Computed values

Task: estimate the DFT (PBEsol) result for trigonal InAuBaAs2 (space group #156).
Answer: unit-cell edge length a 4.447 Å and unit-cell parameter c 7.924 Å

Task: estimate the DFT (PBE) result for a (100) slab of orthorhombic PtRu3 (space group #44) (5.4-Å-thick slab).
Answer: workfunction 4.77 eV

Task: estimate the DFT (PBEsol) result for a slab cut parallel to the (100) plane of indium(III) antimonide (InSb) (about 14 Å thick, with bismuth in place of the outermost antimony).
Answer: workfunction 4.25 eV

Task: estimate the DFT (PBEsol) result for a neutral Ge vacancy (V_Ge) (next to 2 S and 1 Se) in a sheet of ordered GeS0.5Se0.5 (supercell size: 36 atoms).
Answer: vertical height h between the lowest and highest atoms 2.662 Å, avg. 1NN radial relaxation around the defect (+ outward, − inward) 0.211 Å and maximum host-atom displacement 0.298 Å

Q: What does r2SCAN+rVV10 give for an atomically thin sheet of Ga6Te3SeS2 (remark: doubtful: it includes the strain energy of another functional's geometry)?
A: The E_f is -0.48 eV/atom.

Q: What does PET-OMat-S (machine-learned potential) give for the (11-20) surface of alpha-Ti (space group P63/mmc) (7.3 Å film)?
A: The surface energy is 1.82 J/m2.
Experiment gives Ti (P63/mmc) a mean surface energy of 1.7 J/m².

Task: estimate the CHGNet 0.3.0 (machine-learned potential) result for a (0001) slab of 4H-copper (space group #194) (6.2-Å-thick slab).
Answer: surface energy 0.87 J/m2
Experiment gives Cu (Fm-3m) a mean surface energy of 1.7 J/m² (approximate, solid-vapour).

Task: estimate the DFT (PBEsol) result for a neutral Sb vacancy (V_Sb) in tetragonal BSbO4 (space group #82) (supercell size: 24 atoms).
Answer: net spin magnetic moment per cell 4.997 Bohr magnetons and largest local magnetic moment (spin contribution) 0.919 Bohr magnetons

Task: estimate the LAK result for an atomically thin sheet of bismuth(III) telluride (Bi2Te3).
Answer: CBM depth below vacuum 4.21 eV

Q: What does DFT (PBEsol) give for Ba4HfZrPb2O12 (space group I4/mmm) (remark: doubtful: the cell and its end members may not have kept one structure)?
A: The formation energy referenced to the P4/mmm phases of Ba2ZrPbO6 and Ba2HfPbO6 is -0.245 meV atom⁻¹.

Q: What does DFT (LDA) give for tetragonal ordered PbTe0.5Se0.5 (space group #123) (remark: doubtful: it includes the strain energy of another functional's geometry)?
A: The formation energy referenced to the Fm-3m phases of PbSe and PbTe is 34.25 meV atom⁻¹.

Task: estimate the PET-MAD-S 1.6 (machine-learned potential) result for cubic indium(III) nitride.
Answer: GH 53.19 GPa, E_Hill 141.5 GPa, C11 174.8 GPa, C12 120.4 GPa, C44 83.15 GPa and Poisson's ratio from the Hill-averaged bulk and shear moduli 0.330

Q: What does PET-OMat-S (machine-learned potential) give for monoclinic Fe2Cr3 (space group #12)?
A: The GH is 96.48 GPa, the E_Hill is 240.2 GPa, the Poisson's ratio from the Hill-averaged bulk and shear moduli is 0.245, the longitudinal sound speed in the polycrystalline material is 6.051 km s⁻¹, the polycrystalline transverse sound velocity is 3.518 km s⁻¹ and the Debye characteristic temperature from elastic data is 516.3 K.

Task: estimate the r2SCAN+rVV10 result for monoclinic Ga2Al4As3I3 (space group #8) (remark: doubtful: it includes the strain energy of another functional's geometry).
Answer: formation energy referenced to the Cm phases of Ga2AsI and Al2AsI 9.241 meV atom⁻¹

Q: What does revPBE give for neutral Al on the Ga site (Al_Ga) (site 2 of 2) in triclinic AlGaInAs3 (space group #1) (24-atom cell, chemical potentials of the pure elements) (remark: doubtful: it includes the strain energy of another functional's geometry)?
A: The formation energy E_f is -0.30 eV.

Q: What does HSE06@PBE give for a (010) slab of orthorhombic GeZrO4 (space group #65) (6.7-Å-thick slab)?
A: The theoretical smallest direct gap is 3.661 eV.

Q: What does DFT (LDA) give for SiGe3N4O2 (space group P1) (remark: doubtful)?
A: The hole conductivity effective mass (directional harmonic mean) is 2.008 m₀.

Q: What does HSE06@PBE give for an atomically thin sheet of monoclinic ZrHfS2Se2 (space group #8) (1-layer slab)?
A: The theoretical VBM–CBM gap is 1.45 eV.

Q: What does DFT (LDA) give for the (010) surface of SnS (space group Pnma) (10.0 Å film)?
A: The theoretical VBM–CBM gap is 0.78 eV.
In experiments on bulk SnS (Pnma), the band gap is 1.1 eV.

Task: estimate the DFT (PBEsol) result for a (110) slab of tetragonal Mo2W (space group #139) (6.6-Å-thick slab).
Answer: surface energy 3.37 J/m2

Q: What does DFT (PBEsol) give for monoclinic ordered Ta0.75Nb0.25Bi (space group #5)?
A: The volume is 22.7 A^3/atom.

Task: estimate the DFT (PBE) result for a (101) slab of CuAl2-type NiZr2 (10.2-Å-thick slab).
Answer: workfunction 3.53 eV

Task: estimate the PBE+D3 result for a slab cut parallel to the (110) plane of zinc(II) selenide (ZnSe) (film thickness ~12 Å).
Answer: VBM depth below vacuum 5.64 eV

Task: estimate the rev-vdW-DF2 result for a substitutional Cl impurity at the Te site (Cl_Te) (site 2 of 3) in trigonal Hf3SSe2Te3 (space group #156) (x_Cl = 16.7%).
Answer: near-Fermi-level density of states (DOS, window half-width ≈ 0.4 eV) 0.311 states/eV per atom